Calculated properties

AlB2-type niobium diboride
functional: LDA
remark: doubtful: it includes the strain energy of another functional's geometry
formation energy: -0.75 eV/atom
measured: formation enthalpy -60 kcal/mol (298 K)

Cd3S2Se (space group P3m1)
functional: PBE
formation energy: -0.62 eV/atom

Co4SiGe (space group Pmc2_1, no. 26)
functional: PBEsol
formation energy: -0.38 eV/atom

NbWTe4 (space group Cm, no. 8), ultrathin sheet, 1 ML
functional: rev-vdW-DF2
remark: doubtful: it includes the strain energy of another functional's geometry
formation energy: -0.07 eV/atom